{"compound": "NbAg7", "space_group": "Fm-3m", "method": "DFT (PBEsol)", "remark": "doubtful: the cells may be in different spin or electronic states, so their differences needn't come from the stated change", "bulk modulus B0 [GPa]": 127}
{"compound": "NiLaO6Cl", "space_group": "#149", "method": "r²SCAN+rVV10", "remark": "not the ground state", "computed band-gap energy [eV]": 1.3}
{"compound": "La8P4Se2S", "space_group": "C2/m", "system": "-2.4% uniaxial strain along [010], other dimensions held", "method": "hybrid DFT (HSE06)", "DOS near EF (about ±0.4 eV) [states/eV per atom]": 0.418, "ΔE vs. the undeformed cell [meV/atom]": 8.974, "tension-positive uniaxial stress [GPa]": -4.359}
{"compound": "In4Mg4Ge", "space_group": "#8", "method": "PET-OMAD-S (machine-learned potential)", "remark": "without LO-TO splitting", "top zone-centre optical mode [cm-1]": 222}